First-principles data

According to DFT-r2SCAN, a Si dangling bond (backed by two Si and one Ge, a centre of the Pb family) near the interface of SiO$_2$ on Si$_{0.5}$Ge$_{0.5}$(001) pseudomorphic to Si (0.9 Å into the Si0.5Ge0.5 from interface 1, total charge +1, reaction: Si-H + H on an anion → bare Si + H2) (remark: one path at one site in one model; the reactants have a lower arrangement; a lower spin state wasn't relaxed; the same calculation in HSE06 missed its lab check) has a forward barrier height of 0.51 eV and a total-energy change from initial to final state of 0.10 eV. At the PBE0-D3(BJ)/SMD//B3LYP-D4 level, H$_3$PO$_4$-induced Si–O bond rupture in aqueous solution for the borosilicate glass model SiF$_3$-OB(OH)$_2$ (3 further explicit waters, etchant at 1 mol/L, associative path) (remark: this method missed its lab check) shows a ΔG of the product complex vs. separated reactants (25 °C) of 13.9 kJ/mol. According to ωB97M-V//ωB97X-D3(BJ), gaseous V(O)H⁺ (cation of: hydridooxovanadium) has a ground state multiplicity M of 2. According to PBEsol + Landauer transport, W at the Σ5 (210)[001] symmetric tilt grain boundary in fcc Cu (substituting for Cu, 1.17 solute atoms per nm²) (remark: the same calculation in r2SCAN missed its lab check on pure metals' clean boundaries; may not be converged) has a RA_doped − RA_clean of 0.33 fΩ m², an areal resistance of 0.469 fΩ m², a R̄ of 35.2 % and a ballistic Landauer conductance per unit area of 0.7509 ×10¹⁵ S/m². According to DFT-r2SCAN, an O atom (bonded to 1 In and 2 Ga; 3.06 Å from the defect) at an O vacancy holding one H (charge +1; as H on metal; the missing O was bonded to 1 In, 2 Ga and 1 Zn; nearest metals Zn at 1.9 Å, In at 2.0 Å, Ga at 2.4 Å, Ga at 2.9 Å and Ga at 3.2 Å) in non-crystalline In–Ga–Zn oxide with [In]:[Ga]:[Zn] = 1:2:1 (remark: not checked against measurements; a learned potential made the glass; includes a lasting rearrangement of the glass; without the cell's charged background, about 0.2 eV higher per unit of positive charge; with the core hole its sign may differ) has an O 1s XPS binding energy shift (initial-state approximation) referenced to the mean of all O sites in the defect-free film of 0.05 eV and an O 1s binding energy shift in the initial-state approximation, relative to the same atom without the defect of 0.18 eV. According to rev-vdW-DF2, Mo(OH)(a) → MoO(a) + H(a) on the Mo(321) facet has a breaking O-H bond distance at the TS of 1.33 Å, a magnitude of the imaginary frequency at the transition state in the rigid-slab approximation of 1498 cm⁻¹, a net adsorbate charge at the transition state from Bader analysis of -0.55 e and a zero-point energy correction to the forward activation energy of -0.19 eV. At the HSE06 on r²SCAN+rVV10 geometries level, HfO$_2$ (tetragonal, P42/nmc) with [Zr] = 75% of cation sites and the dopants filling consecutive cation planes normal to the FE-phase a axis one by one (stress-free, Zr24Hf8O64 cell) shows a calculated energy band gap (counting any defect levels) of 5.8 eV. According to DFT-r2SCAN, an O atom (bonded to 3 Ga; 2.77 Å from the defect) at an O vacancy (charge 0; the missing O was bonded to 2 Ga and 2 Zn; nearest metals Ga at 1.5 Å, Zn at 1.8 Å, Zn at 1.9 Å, Ga at 2.4 Å and Zn at 3.5 Å) in non-crystalline InGaZnO$_4$ formed by cooling at 3 kelvin per picosecond (remark: not checked against measurements; a learned potential made the glass; with the core hole its sign may differ) has an O 1s XPS binding energy shift (initial-state approximation) referenced to the mean of all O sites in the defect-free film of 0.60 eV and an O 1s binding energy shift in the initial-state approximation, relative to the same atom without the defect of -0.11 eV.